DFT results

A P_S center in Y₃ONS₂ [#12] (4i site at (0.36, 0, 0.53), under the growth conditions most favorable for the defect) was studied in r2SCAN with HSE06 band edges, where its E_f(q = +2, E_F = E_VBM) equals -0.20 eV. Within r2SCAN with spin–orbit coupling, Tl₂MgMnO₆ (thallium magnesium manganese oxide) [#146] is found to have a magnetocrystalline anisotropy constant of 0.050 MJ/m³ and a magnetocrystalline anisotropy energy of 0.035 meV per magnetic atom. Within r2SCAN with HSE06 band edges, a V_Nb center in barium metaniobate [#55] (Δμ at the growth limit of lowest defect ΔH_f) is found to have an E_f(q = -4, E_F = E_VBM) of 13.90 eV and an E_f(q = -5, E_F = E_VBM) of 15.35 eV. CrFe₅Pt₆ intermetallic [#65] was studied in r2SCAN with spin–orbit coupling, where its magnetocrystalline anisotropy constant equals 1.86 MJ/m³, its magnetocrystalline anisotropy energy equals 0.32 meV per magnetic atom, its μ₀H_a equals 4.7 T, its dimensionless magnetic hardness (κ) equals 1.54 and its theoretical limit of the magnetic energy product (BH)_max equals 197 kJ/m³. Ba2FePdO6 [Fm-3m] was studied in r2SCAN+U, where its saturation magnetization equals 0.090 T and its Fermi-level spin polarization equals -94 %. Within r²SCAN, the 193Ir nuclear gamma resonance (NGR) spectrum of Mg₅IrPt₄ intermetallic [#123] is found to have a quadrupole splitting ΔE_Q of Ir of 0.50 mm/s, a main component V_zz of the EFG tensor at Ir of 3.24 ×10²¹ V/m² and a (V_xx − V_yy)/V_zz at the Ir site of 0.00. Negative charge carriers (e⁻) in Cs₂H₆TeO₆Cl₂ [#14] was studied in HSE06 with spin–orbit coupling, where its thermopower S with 1e+21 carriers/cm³ at 300 K equals -20 μV K⁻¹. The 189Os Mössbauer spectrum of Rb2OsBr6 [I4/mmm] was studied in r2SCAN+rVV10, where its quadrupole coupling eQV_zz at the Os site equals 24.86 mm/s, its main component V_zz of the EFG tensor at Os equals 34.9 ×10²¹ V/m² and its (V_xx − V_yy)/V_zz at the Os site equals 0.00. PdVO₄ (palladium vanadium oxide) [#109] was studied in r²SCAN, where its one-dimensional rms displacement of Pd atoms at 0 K equals 0.028 Å, its one-dimensional rms displacement of V atoms at 0 K equals 0.043 Å and its one-dimensional rms displacement of O atoms at 0 K equals 0.053 Å. Within r2SCAN+rVV10 shifted to the HSE06 gap, C19H14F3N3 [P-1] is found to have an Abbe number of 7.4. Within r²SCAN, Nb14RhIr [Cmmm] is found to have a main component V_zz of the EFG tensor at Ir of 24.6 ×10²¹ V/m², a (V_xx − V_yy)/V_zz at the Ir site of 0.32, a size of the Ir NMR quadrupolar coupling C_Q of 486 MHz and a position of the highest-frequency peak in the iridium NQR spectrum of 247 MHz. Within r2SCAN+rVV10 and r2SCAN, Rb₂Ba₃Cu₂Sb₂S₁₀ [#12] is found to have a hole-polaron mass m_pol of 8.6 m_e. TaFe₂Ni₉ intermetallic [#123] was studied in r2SCAN with spin–orbit coupling, where its orbital moment of Fe for c-axis magnetisation equals 0.056 μB and its orbital moment of Fe for a-axis magnetisation equals 0.056 μB. LaCo2Ga [R-3m] was studied in r2SCAN with spin–orbit coupling, where its orbital moment of Ga for c-axis magnetisation equals -0.003 μB and its orbital moment of Ga for a-axis magnetisation equals 0.004 μB. CaMg₉Pt₂ intermetallic [#141] was studied in r²SCAN, where its main component V_zz of the EFG tensor at Pt equals -6.13 ×10²¹ V/m² and its (V_xx − V_yy)/V_zz at the Pt site equals 0.77. Within r2SCAN+U, EuGa2Al2 [I4/mmm] is found to have a Weiss temperature θ_W of 35 K.